Calculated properties

At the SOGGA level, Ni$_3$Sn [I4/mmm] (-3% isotropic strain within the (110) plane) shows an electronic density of states near the Fermi level (within about 0.2 eV) of 0.638 states/eV per atom, an average band velocity magnitude at E$_F$ of 4.135 10⁵ m/s, a strain energy of 20.61 meV/atom and an average in-plane normal stress (+ tensile, − compressive) of -8.290 GPa.
At the HISS level, NbRu$_4$Mo [P$\bar{6}$m2] (lattice parameters set to NbW$_4$Mo values) shows an electronic density of states near the Fermi level (within about 0.2 eV) of 0.252 states/eV per atom.
At the r²SCAN+SOC level, Pt3P2 [P-4m2] (on the lattice of Rh3P2) shows an electronic density of states near the Fermi level (within about 0.2 eV) of 0.421 states/eV per atom.
At the AM05 level, Ti$_3$Ir [Immm] shows an electronic density of states near the Fermi level (within about 0.2 eV) of 1.085 states/eV per atom and an average band velocity magnitude at E$_F$ of 2.674 10⁵ m/s.
At the r2SCAN level, Mo4N3 [R-3m] shows an electronic density of states near the Fermi level (within about 0.2 eV) of 0.577 states/eV per atom.
At the LDA level, HfZrS3Te [Cm] (-1.5% biaxial strain in the (100) plane) shows an electronic density of states near the Fermi level (within about 0.2 eV) of 0.145 states/eV per atom.
At the r2SCAN level, Ti$_2$PtAg [P4/mmm] shows an electronic density of states near the Fermi level (within about 0.2 eV) of 1.184 states/eV per atom, an average band velocity magnitude at E$_F$ of 3.733 10⁵ m/s, an unscreened plasma energy averaged over polarisation directions of 5.739 eV, a basal-plane Drude plasma energy ħω_p of 5.630 eV, a free-carrier plasma energy in the c direction of 5.951 eV and a directionally averaged resistivity–mean free path product of 6.672 10⁻¹⁶ Ω m².
According to HSE06, AuPd3 [I4/mmm] has an electronic density of states near the Fermi level (within about 0.2 eV) of 0.954 states/eV per atom and an average band velocity magnitude at E$_F$ of 3.655 10⁵ m/s.